DFT results

Within r²SCAN+rVV10, Cs₂MoO₂S₂ (space group C2/c, no. 15) is found to have a pressure coefficient of the band gap dE_g/dP of -117 meV/GPa, a calculated hydrostatic deformation potential of the gap (dE_g/dlnV) of 2.06 eV, a calculated rate of change of the minimum vertical gap with the natural logarithm of volume of 1.00 eV and an incompressibility K of 17.6 GPa.
ThRuH₆ (space group R3̄m, no. 166) was studied in r²SCAN, where its pressure coefficient of the band gap dE_g/dP equals 3.6 meV/GPa, its calculated hydrostatic deformation potential of the gap (dE_g/dlnV) equals -0.37 eV, its calculated rate of change of the minimum vertical gap with the natural logarithm of volume equals -0.90 eV and its incompressibility K equals 103 GPa.
C₁₁H₁₁N₃S₂ (space group P1̄, no. 2) was studied in r²SCAN+rVV10, where its pressure coefficient of the band gap dE_g/dP equals -101 meV/GPa, its calculated hydrostatic deformation potential of the gap (dE_g/dlnV) equals 1.21 eV, its calculated rate of change of the minimum vertical gap with the natural logarithm of volume equals 1.22 eV and its incompressibility K equals 11.9 GPa.
CuIrSiS₄ (space group Imma, no. 74) was studied in r²SCAN, where its pressure coefficient of the band gap dE_g/dP equals 3.3 meV/GPa, its calculated hydrostatic deformation potential of the gap (dE_g/dlnV) equals -0.39 eV, its calculated rate of change of the minimum vertical gap with the natural logarithm of volume equals 0.05 eV and its incompressibility K equals 118 GPa.